We ran B3LYP-D4/C-PCM with no outer waters on aqueous-phase [In(C₃H₄N₂)₂(OH)(H₂O)₃]2+ (octahedral, singlet, ligand bound by 2 ring N, protonated at ring N ×2; ligand, in any protonation state: imidazole) and found that its shortest bond length from In to the ligand's ring N is 2.194 Å, its longest bond length from In to the ligand's ring N is 2.216 Å, its indium–hydroxide bond length is 2.065 Å, its shortest indium–water bond length is 2.303 Å and its longest In–OH2 bond length is 2.316 Å.